First-principles data

Task: estimate the DFT-r2SCAN result for monoclinic Y2C3N6 (space group C2/m, monoclinic).
Answer: elongation of the Wulff polyhedron 1.74, particle flatness (Wulff model) 1.37, Wulff area ratio A_{hkl}/A_total for the dominant form 37 %, weighted surface energy of the Wulff shape 0.67 J/m^2, E_form (5 nm NP) -0.858 eV/atom and particle sphericity from the Wulff construction 0.83

Q: What does r2SCAN+rVV10 give for the (121) surface of SnS2 (space group Imma)?
A: The surface energy is 0.27 J/m^2.

Task: estimate the DFT-r2SCAN result for monoclinic AlGaNa2O4 (space group P2/m, monoclinic).
Answer: mean atomic volume 9.8 Å3/atom

Task: estimate the DFT-r2SCAN result for rhombohedral Al3Ru3CoV (space group R-3m, rhombohedral).
Answer: density 7.99 g/cm^3, formation energy ΔEcp relative to the most competing phases 42 meV/atom, cohesive energy (E_coh) 5.53 eV/atom and density of states at the Fermi energy 0.46 per eV per atom